DFT results

crystal; space group; system; theory; remark; result
MgIn2Bi; P4/mmm; neutral Bi-on-In antisite, 32-atom cell; r2SCAN meta-GGA; -; electronic density of states near the Fermi level (within about 0.4 eV) 0.402 states/eV per atom
ScAl2Si2; P-3m1; (0001) surface, 18.5 Å film; HSE06 hybrid DFT; doubtful: it includes the strain energy of another functional's geometry; surface energy γ 1.02 J m-2